Computed values

- monoclinic BeCuGaSe₃ (space group Cc): PBEsol ΔEf -0.5 eV/atom
- triclinic S₆TiZr (space group P1̄): rVV10 ΔEf -1.3 eV/atom
- Pt4Al5Ge (space group Cmmm): LAK (remark: doubtful: it includes the strain energy of another functional's geometry) ΔEf -0.7 eV/atom
- SnMo2Se4Te2 (space group Cm): BEEF-vdW (remark: doubtful: it includes the strain energy of another functional's geometry) ΔEf -0.2 eV/atom
- cubic CuSe₄Zn₃ (space group P4̄3m): SevenNet-0 (machine-learned potential) ΔEf -0.6 eV/atom
- tetragonal Ge₂MoNb₂ (space group P4/mbm): HSE06 ΔEf -0.4 eV/atom
- triclinic As₂S₇ (space group P1̄): PET-OMAD-S+D3(BJ) (machine-learned potential) ΔEf 0.0 eV/atom
- hexagonal FeGaZr (space group P6̄2m): MACE-MPA-0 (machine-learned potential) ΔEf -0.4 eV/atom
- rhombohedral AgAsKLi (space group R3m): r²SCAN ΔEf -0.5 eV/atom
- rhombohedral CMo₂Zn (space group R3m): PBEsol ΔEf -0.1 eV/atom
- trigonal CHf₄Mg₂N (space group P3̄m1): HSE06 (remark: doubtful: it includes the strain energy of another functional's geometry) ΔEf -0.8 eV/atom
- BaAu2P2 (space group I4/mmm): PBEsol ΔEf -0.5 eV/atom
- GdSb2O4Cl (space group P4/mmm): N12 ΔEf -2.0 eV/atom
- rhombohedral Co₄Fe (space group R3̄m): r²SCAN ΔEf 0.0 eV/atom
- rhombohedral MoN₄Ti₃ (space group R3̄m): rSCAN (remark: doubtful: it includes the strain energy of another functional's geometry) ΔEf -1.6 eV/atom
- tetragonal dicobalt boride (Co₂B) (space group I4/mcm): PBEsol ΔEf -0.3 eV/atom